formula; case; theory; remark; result
V_As near the Al2O3/As-terminated GaAs(001) interface; 3.6 Å into the GaAs from interface 1, the upper As-terminated (001) face of GaAs against Al2O3, at a site bonded to 4 Ga; DFT-r2SCAN; "one site in one model; one charge is only metastable; the defect moves or rebonds away from this site; not converged with the cell's size; the same calculation in HSE06 missed its lab check"; (-1/-2) charge transition level above the VBM of GaAs 0.90 eV
an As dangling bond (backed by three Ga) with added Cl near the interface of HfO2 on GaAs(110); 1.1 Å into the GaAs from interface 2, the lower (110) face of GaAs against HfO2; HISS; "one site in one model; one charge is only metastable; a lower structure may be missing; the passivant also bonds to other atoms; the passivant doesn't stay bonded at the defect; the defect moves or rebonds away from this site; a nearby site is lower; a lower state of another sort isn't counted; its depth differs with its charge; the same calculation in HSE06 missed its lab check"; (0/-1) charge transition level above the VBM of GaAs -0.18 eV